Calculated properties

Formula & Space group & Case & Method & Remark & Result \\
\hline
Rh & #225 & randomly placed Ga atoms on Rh sites, 12.0 per 100 lattice sites & r2SCAN on PBEsol geometries & - & density of states at the Fermi level 1.1 states/(eV atom) \\
RuAl & #221 & randomly placed Si atoms on Al sites, 25.0 per 100 lattice sites, or 50% of the Al sites & LDA on PBEsol geometries & - & density of states at the Fermi level 0.44 states/(eV atom) \\
Cu3Al & Pmmn & free-standing 0.94 nm diameter [100] nanowire, with the a axis shorter than b, 24 atoms per repeat, as Al6Cu18 & RPBE on rescaled r2SCAN geometries & - & density of states at the Fermi level 0.338 states/(eV atom) \\
Al$_{3}$Sc & #221 & free-standing 1.3 nm thick (110) film, 9 atomic layers, both faces Al-terminated, with 4.2 H atoms/nm² adsorbed in an ordered layer on the top face & r2SCAN meta-GGA & - & DOS at E$_{F}$ per conductor atom 0.386 states/(eV atom) \\
Ru$_{30}$Al$_{45}$N$_{25}$ in the amorphous state & - & melt-quenched & DFT (PBEsol) & its elements have begun to separate, so it may depend on the cell's size; not fully relaxed; a learned potential made the glass & density of states at the Fermi level 0.42 states/(eV atom) \\
Sc$_{2}$Al & #194 & randomly placed Al atoms on Sc sites, 5.9 per 100 lattice sites, or 9% of the Sc sites & DFT (PBEsol) & - & density of states at the Fermi level 1.0 states/(eV atom) \\
AuAl$_{2}$ & #225 & free-standing 1.49 nm diameter [110] nanowire, 41 atoms per repeat, as Al27Au14 & PBEsol + non-self-consistent spin-orbit coupling on rescaled r2SCAN geometries & partly reconstructed from the ideal cut & density of states at the Fermi level 0.420 states/(eV atom) \\
TaSi2 & P6222 & free-standing 1.31 nm thick (0001) film, 6 atomic layers & r2SCAN meta-GGA & - & density of states at the Fermi level 0.660 states/(eV atom) \\
Pt & #225 & free-standing 1.13 nm thick (111) film, 5 atomic layers, with 7.5 N atoms/nm² adsorbed in an ordered layer on the top face & r2SCAN on rescaled PBEsol geometries & - & DOS at E$_{F}$ per conductor atom 1.64 states/(eV atom) \\
W$_{2}$N & #141 & free-standing 0.48 nm diameter [001] nanowire, 12 atoms per repeat, as W8N4 & r2SCAN meta-GGA & magnetic here, unlike the bulk, perhaps spuriously; functionals differ widely on its moments; another spin state competes & broadened density of states at the Fermi level (E$_{F}$ in the band gap) 0.0459 states/(eV atom) \\
Al$_{2}$Sc & #227 & free-standing 0.62 nm thick (110) film, 5 atomic layers, both faces Al-terminated & r2SCAN meta-GGA & magnetic here, unlike the bulk, perhaps spuriously; functionals differ widely on its moments & density of states at the Fermi level 0.649 states/(eV atom) \\
W & #229 & randomly placed Zn atoms on W sites, 3.0 per 100 lattice sites & DFT (PBEsol) & - & density of states at the Fermi level 0.44 states/(eV atom) \\
Al & Fm-3m & randomly placed S atoms on Al sites, 5.8 per 100 lattice sites & r2SCAN on PBEsol geometries & many defects may have changed form on relaxing & density of states at the Fermi level 0.37 states/(eV atom) \\
Ta & #229 & randomly placed Cu atoms on Ta sites, 12.0 per 100 lattice sites & LDA on PBEsol geometries & - & density of states at the Fermi level 1.0 states/(eV atom) \\
Ru$_{65}$Nb$_{35}$ in the amorphous state & - & melt-quenched & r2SCAN on PBEsol geometries & a learned potential made the glass & density of states at the Fermi level 0.85 states/(eV atom) \\
TiSi2 & Cmcm & free-standing 1.23 nm diameter [001] nanowire, 30 atoms per repeat, as Ti10Si20 & RPBE on rescaled r2SCAN geometries & - & density of states at the Fermi level 0.478 states/(eV atom) \\